Computed values

r²SCAN with HSE06 band edges predicts that La on Ba's site in Ba5Ta4O15 [P-3m1] (site 2d at 1/3 2/3 0.21, in the growth that favours it most) (remark: further charges may be stable) has an energy of defect formation with the Fermi level at the gap centre of -1.63 eV.
r²SCAN with HSE06 band edges predicts that tin on the antimony site (Sn_Sb) in AuSbO3 [C2/m, No. 12] (in equilibrium with the phases into which the crystal would decompose) (remark: further charges may be stable; The perfect crystal gains by a distortion that a defect or a carrier set off in another calculation, so it is probably unstable at 0 K, and these numbers are for the undistorted form) has an energy of defect formation with the Fermi level at the gap centre of 0.37 eV.
r²SCAN with HSE06 band edges gives niobium on the titanium site (Nb_Ti) in Ti3O3N2 [Cm, No. 8] (site 2a at 0.73 0 0.89, in equilibrium with the phases into which the crystal would decompose) (remark: further charges may be stable) an energy of defect formation with the Fermi level at the gap centre of -0.63 eV.
r²SCAN with HSE06 band edges predicts that a native zinc interstitial (Zn_i) in ZnCa5O6 [C2/m, No. 12] (in the growth that favours it most) (remark: further charges may be stable) has an energy of defect formation with the Fermi level at the gap centre of 1.47 eV.
r²SCAN with HSE06 band edges gives praseodymium on the barium site (Pr_Ba) in witherite (BaCO3) [Pnma, No. 62] (in the growth that favours it most) (remark: further charges may be stable) an energy of defect formation with the Fermi level at the gap centre of 0.22 eV.
r²SCAN with HSE06 band edges predicts that hafnium on the tin site (Hf_Sn) in pyrite-type SnO2 (in the growth that favours it most) (remark: further charges may be stable) has an energy of defect formation with the Fermi level at the gap centre of 0.48 eV.
r²SCAN with HSE06 band edges predicts that silicon on the aluminum site (Si_Al) in AlSrF5 [P2_1/c, No. 14] (site 4e at 0.3 0.21 0.66, in the growth that favours it most) has an energy of defect formation with the Fermi level at the gap centre of -0.62 eV.
r²SCAN with HSE06 band edges predicts that gadolinium on the bismuth site (Gd_Bi) in Bi6MgO16S2 [C2, No. 5] (site 4c at 0.02 0 0.69, in the growth that favours it most) (remark: further charges may be stable) has an energy of defect formation with the Fermi level at the gap centre of 0.33 eV.
r²SCAN with HSE06 band edges gives an aluminum antisite on the vanadium site (Al_V) in VAlO4 [P-1, No. 2] (site 2i at 0.2 0.1 0.84, in the growth that favours it most) an energy of defect formation with the Fermi level at the gap centre of 3.19 eV.
r²SCAN with HSE06 band edges predicts that iron on the niobium site (Fe_Nb) in Nb2Ba4TeO12 [R3m, No. 160] (site 3a at 0 0 0.29, in the growth that favours it most) has an energy of defect formation with the Fermi level at the gap centre of 0.64 eV.
r²SCAN+rVV10 with HSE06 band edges predicts that a native titanium interstitial (Ti_i) in SnTiO3 [P2_1/m, No. 11] (in the growth that favours it most) (remark: further charges may be stable) has an energy of defect formation with the Fermi level at the gap centre of 3.63 eV.
r²SCAN with HSE06 band edges predicts that an oxygen antisite on the fluorine site (O_F) in tetragonal LaOF (in the growth that favours it most) has an energy of defect formation with the Fermi level at the gap centre of -0.89 eV.